{"compound": "trigonal Ti6Bi2N", "space_group": "P-3m1", "system": "O_i^×, relative to the pure elements, supercell of 27 atoms", "method": "MACE-MPA-0 (machine-learned potential)", "defect formation enthalpy ΔHf [eV]": -3.99}
{"compound": "BaCuGa3", "space_group": "I4mm", "system": "(100) surface, 6.6 Å film", "method": "r2SCAN", "avg. NN distance rNN [Å]": 2.688, "slab thickness between the outermost nuclei [Å]": 4.775, "separation of the closest pair of atoms [Å]": 2.432}
{"compound": "monoclinic Ta3MoAs4P4", "space_group": "Cm", "system": "v_Ta^× (next to 5 As, 3 P and 3 Ta), supercell of 36 atoms", "method": "PBEsol", "average DOS within approximately ±0.4 eV of the Fermi level [states/eV per atom]": 0.337}
{"compound": "rhombohedral SrPtCuZn", "space_group": "R3m", "method": "r2SCAN+SOC", "remark": "doubtful", "average DOS within approximately ±0.4 eV of the Fermi level [states/eV per atom]": 0.354}